DFT (r2SCAN) gives Pt3Au [Pm-3m] a density of states at the Fermi energy of 0.85 per eV per atom. DFT (r2SCAN) predicts that triclinic Fe5Ni4Cu [P-1] has a density of states at the Fermi energy of 0.65 per eV per atom. DFT (r2SCAN) predicts that monoclinic V8Mn2Co [C2/m] has a density of states at the Fermi energy of 0.67 per eV per atom. DFT (r2SCAN) predicts that monoclinic Sc4GePTe2 [P2/m] has a density of states at the Fermi energy of 0.33 per eV per atom.